First-principles data

amorphous HfO2 with 6.7 OH per nm², carrying the product of O-H* + Ru(PhEt)(Et-chd) → O-Ru(PhEt)(Et-chd·H)*, reaction Ru(PhEt)(Et-chd·H)* + H2 → RuH(PhEt)* + Et-chd·H2, 1.19 nm² cell
functional: HSE06-D3(BJ)//r2SCAN+rVV10
remark: not checked against measurements; a lower path may exist; one patch of a glass that a learned potential made; the precursor's own reaction is doubtful; the saddle may be that of another motion
Ea from the adsorbed state: 1.02 eV
apparent barrier (transition state vs. separated reactants): 0.84 eV

pristine (100) surface of TiN, Mo(CO)6 adsorbed on a full inhibitor layer of benzaldehyde (bound by benzaldehyde → benzaldehyde*; 2.2 per nm²), less one molecule per cell,, 1.78 nm² of surface per supercell
functional: r2SCAN+rVV10
remark: not checked against measurements; its electronic state is in doubt
adsorption energy of the intact molecule, negative when bound: -1.25 eV